Simulation summary

According to r2SCAN meta-GGA, Sr₂LuSbO₆ [C2/m, monoclinic] has a cell volume per atom of 13.8 A^3/atom. According to r²SCAN+U+rVV10, Tl₃CrBr₃Cl₂ [C2/c, monoclinic] has a magnetic moment of 0.00 μB/atom.